First-principles data

According to r2SCAN meta-GGA, Pt4Al4Si3 (P-43m) has an energy of formation of -0.69 eV per atom.

At the r2SCAN+rVV10 level, Sr2ZnH6 (Fm-3m) shows an energy of formation of -0.45 eV per atom.

According to r2SCAN+rVV10, indium(III) selenide (Cc) has an energy of formation of -0.67 eV per atom. In the lab, In2Se3 (phase not stated) shows a formation enthalpy of -326.4 kJ/mol (298.15 K).

According to r2SCAN meta-GGA, CuHgSe2 (P-4m2) has an energy of formation of -0.18 eV per atom.

At the r2SCAN meta-GGA level, Li2HfSe3 (C2/m) shows an energy of formation of -1.53 eV per atom.

According to r2SCAN meta-GGA, tetragonal palladium(II) oxide has an energy of formation of -0.59 eV per atom. In the lab, PdO (P42/mmc) shows a formation enthalpy of -27.6 kcal/mol (298 K).

According to r2SCAN+rVV10, Y8Ru4N3 (P4/mmm) has an energy of formation of -0.97 eV per atom.

According to r2SCAN+rVV10, silicon monotelluride (R3m) (spin polarisation off) has an energy of formation of 0.24 eV per atom.